First-principles data

1. half-Heusler GeIrNb [F-43m, #216]: PET-OMat-S (machine-learned potential) formation energy -0.59 eV/atom
2. TiSi2C3 [P3m1]: PBEsol formation energy -0.14 eV/atom
3. ordered CdS0.5Se0.5 [I-42d, #122]: PBEsol formation energy -0.59 eV/atom
4. GaNbY [P4/nmm, #129]: OFR2 (remark: doubtful: it includes the strain energy of another functional's geometry) formation energy -0.45 eV/atom
5. WC-type NbN [P-6m2]: RPA@r2SCAN (remark: doubtful: it includes the strain energy of another functional's geometry) formation energy -1.23 eV/atom [experiment: NbN (hexagonal): formation enthalpy -56.8 kcal/mol]
6. CNTa4 [P-3m1, #164]: PBEsol formation energy -0.81 eV/atom
7. GeSc2Si2 [P4/mbm, #127]: PBEsol formation energy -0.67 eV/atom
8. As2KMg2Rb [P4mm, #99]: r2SCAN+D3(BJ) (remark: doubtful: it includes the strain energy of another functional's geometry) formation energy -0.85 eV/atom
9. AlAu6Ta [P4/mmm, #123]: HSE06 formation energy -0.02 eV/atom
10. Au2MgSc [P63/mmc, #194]: PBEsol formation energy -0.71 eV/atom
11. I2Mg [R-3m, #166]: PET-MAD-S 1.6+D3(BJ) (machine-learned potential) formation energy -1.48 eV/atom [experiment: I2Mg (trigonal, P-3m1): formation enthalpy -364 kJ/mol, or -1.26 eV/atom]
12. Mg2Pb3Se3Te3Zn [P31m, #157]: PBEsol formation energy -0.58 eV/atom